Within DFT-PBE, TaSbV₂O₁₀ in Pm is found to have a density of 5.046 g/cm³, a mean distance to the nearest neighbour of 1.816 Å, a lattice constant a of 3.898 Å, a lattice constant b of 3.798 Å, a lattice constant c of 12.55 Å and a β of the conventional cell of 90.04 °.